Simulation summary

| Crystal | Space group | Case | Method | Remark | Result | observed |
|---|---|---|---|---|---|---|
| FrHgLiSe2 | I-4m2, no. 119 | point defect Bi(Se), substituted fraction x = 1/10 | HSE12s | - | theoretical largest Eg near the Fermi energy 1.095 eV; theoretical ε(lowest unoccupied) − ε(highest occupied) 1.095 eV; total magnetization of the cell 1 μB; maximum site-projected spin moment 0.399 μB | - |
| Mo3NbTa2 | P4/mmm, no. 123 | neutral point defect V(Ta), 24-atom cell, μi = μi(pure element) | hybrid DFT (HSE06) | doubtful: it includes the strain energy of another functional's geometry | formation enthalpy 5.52 eV | - |
| CI2Y2 | P-3m1, no. 164 | sheet, 3-layer slab | MS1 | - | theoretical smallest direct gap 1.144 eV | - |
| CuGeP2 | I-42d | - | DFT-PBEsol | - | elastic stiffness coefficient c33 125.3 GPa; elastic stiffness coefficient c44 29.58 GPa; ν (Hill average) 0.404 | - |
| Ba4BrSbTe2 | I4/mmm, no. 139 | neutral point defect Te(Sb), 40-atom simulation cell | hybrid DFT (HSE06) | - | theoretical largest Eg near the Fermi energy 1.291 eV; theoretical ε(lowest unoccupied) − ε(highest occupied) 0.000 eV | - |
| FePt3 | P4/mmm | - | DFT-PBEsol | - | density of states within about 0.4 eV of the Fermi energy 0.930 states/eV per atom; maximum site-projected spin moment 3.296 μB | FePt3 (Cu3Au type, Pm-3m): ordered moment 3.3 μB (for Fe, 0 K, saturation moment) |
| O4TiV | P21/m, no. 11 | (010) facet, 5.5 Å thick film | DFT (r2SCAN) | - | ionization potential (IP) 5.29 eV | - |
| GeLu2O7Si | Cm, no. 8 | neutral point defect V(Lu), 33-atom cell, μi = μi(pure element) | BLYP+D3 | doubtful: it includes the strain energy of another functional's geometry | formation enthalpy 14.94 eV | - |
| In2OSc4 | I4/mmm, no. 139 | - | DFT-PBEsol | - | elastic stiffness coefficient c33 147.9 GPa; elastic stiffness coefficient c44 13.81 GPa; ν (Hill average) 0.319; vL (polycrystal) 5.062 km/s; polycrystalline shear wave velocity 2.611 km/s; Debye temperature derived from elastic moduli 321.4 K | - |
| RbS2Sc | - | (11-20) film, ≈10 Å thick, Rb → K substitution at the outermost Rb sites | DFT (LDA) | - | E_vac − E_CBM 3.12 eV | - |
| S5SeTeZn7 | R3m, no. 160 | neutral point defect S(i), 42-atom cell, μi = μi(pure element) | hybrid DFT (HSE06) | doubtful: it includes the strain energy of another functional's geometry | formation enthalpy 1.51 eV | - |
| MnTa | Pm-3m, no. 221 | (110) facet, 6.4 Å thick film | DFT (LDA) | doubtful: it includes the strain energy of another functional's geometry | surface energy γ 3.47 J/m² | - |
| GeLa4Sb | P21/m, no. 11 | - | MS-B86bl | doubtful: it includes the strain energy of another functional's geometry | ΔHf -0.75 eV/atom | - |
| AuCuInSn3 | P3m1 | neutral In vacancy (next to 1 Au, 1 Cu and 6 Sn), 36-atom cell, from the pure elements | vdW-DF-C09 | doubtful: it includes the strain energy of another functional's geometry | formation enthalpy 0.49 eV | - |
| B2 CuPd | Pm-3m, no. 221 | point defect Re(Pd), substituted fraction x = 1/16 | mBEEF | doubtful | density of states within about 0.4 eV of the Fermi energy 0.732 states/eV per atom | - |
| 1T-HfSe2 | P-3m1 | Pt substituting for Hf, 1 in 9 | hybrid DFT (HSE06) | - | theoretical largest Eg near the Fermi energy 1.215 eV; theoretical ε(lowest unoccupied) − ε(highest occupied) 1.215 eV | undoped HfSe2 (CdI2 type, P-3m1): band gap 1.13 eV (indirect, optical absorption) |